Calculated properties

the gas-phase reaction CH3CH(CH3)NH2 → CH3CHCH2 + NH3 was studied in rev-vdW-DF2//PBE0-D3(BJ) (remark: not checked against measurements), where its ΔH<sub>rxn</sub> at 298 K equals 60.8 kJ/mol. gaseous Rh(thd) (name: (2,2,6,6-tetramethyl-3,5-heptanedionato)rhodium) was studied in B2GP-PLYP-D3(BJ)//ωB97X-D3(BJ) (remark: a ground state's spin is unsure), where its triplet energy relative to the singlet (without ZPE) equals 0.00 eV. Within HSE06 on r2SCAN+rVV10 geometries, α-PbO2-type TiO2 with 1 Nd for Ti and 1 Ta for Ti in 8 formula units (lowest arrangement found, stress-free, space group P1) (remark: not checked against measurements; the α-PbO2-type cell is partly reconstructed; the α-PbO2-type cell's phonons weren't tested; 4f levels left out) is found to have a theoretical energy gap of 4.2 eV. Sn incorporated on the Te sublattice in rhombohedral antimony tritelluride (space group R-3m) (on the 6c site with 3 Sb neighbours at a mean 3.00 Å, with the pure elements as reservoirs) was studied in r2SCAN+rVV10 with HSE06 band edges (remark: an unsure finite-size correction; a lower state may be missing; not checked against measurements), where its formation energy for E<sub>F</sub> in the middle of the band gap equals 0.58 eV and its favoured charge state with the Fermi energy at the middle of the band gap equals -2 e.